At the MACE-MPA-0 (machine-learned potential) level, ordered Ge0.25Si0.75O2 (P312) (P312 chemical order, 38% hetero-pairs) shows a ΔE relative to the P3 configuration of -0.590 meV/atom.
At the PBEsol level, SnGeSi2O8 (P321) (P321 chemical order, 0% hetero-pairs) shows a ΔE relative to the P3 configuration of 9.252 meV/atom.